Calculated properties

Calculations on Fe3Ti in Pm-3m with MACE-MPA-0 (machine-learned potential) yield a lowest zone-centre optic mode frequency (negative when imaginary) of 162.2 cm-1. With PET-OMAD-S+D3(BJ) (machine-learned potential), we obtain for C4H11NO2Te in Pmn21 (at a pressure of 6 GPa) a lowest zone-centre optic mode frequency (negative when imaginary) of -72.48 cm-1. Calculations on Pb3PdP4 in I-42m with SevenNet-l3i5 (machine-learned potential) yield a lowest zone-centre optic mode frequency (negative when imaginary) of 48.52 cm-1. Calculations on MnCoPtAu6 in Cm with SevenNet-0 (machine-learned potential) yield a lowest zone-centre optic mode frequency (negative when imaginary) of 27.12 cm-1. With CHGNet 0.3.0 (machine-learned potential), we obtain for Ti2ZrMoO8 in P422 a lowest zone-centre optic mode frequency (negative when imaginary) of 127.4 cm-1. With PET-MAD-S 1.6 (machine-learned potential), we obtain for TiCuAu2Te4 in I-42m a lowest zone-centre optic mode frequency (negative when imaginary) of 22.95 cm-1. Calculations on SnNiCo2 in P4/mmm with HSE yield a lowest zone-centre optic mode frequency (negative when imaginary) of 127.5 cm-1. With PET-MAD-S 1.6 (machine-learned potential), we obtain for Ag2KPCl6 in R3 a lowest zone-centre optic mode frequency (negative when imaginary) of 33.54 cm-1.